Calculations on monolayer BN supported by a polar CuInP$_2$Se$_6$ monolayer (√7×√7/1×1 supercell, twist angle 19°, polar layer strained to match, its polarization pointing away from BN, which is on its Cu-free side) with r²SCAN+rVV10 (remark: not checked against measurements) yield a valence band maximum relative to the vacuum above (at K in the supercell's folded zone) of -6.032 eV, a VBM weight on layer 1 from the bottom of 100 %, a VBM weight on layer 2 from the bottom of 0.00 %, an E$_{CBM}$ − E$_{vac}$ (top-side vacuum, Γ of the supercell BZ) of -4.891 eV, a projected weight of the lowest-energy conduction band state on layer 1 from the bottom of 100 % and a projected weight of the lowest-energy conduction band state on layer 2 from the bottom of 0.00 %.